First-principles data

compound, functional, remark, ΔE (vs. P212121 phase) [meV atom⁻¹]
fluorite-type silicon(IV) oxide, non-SCC DFTB (tight binding), -, 1594
α-tellurium(IV) oxide, PBE+D3(BJ), doubtful: it includes the strain energy of another functional's geometry, -10.70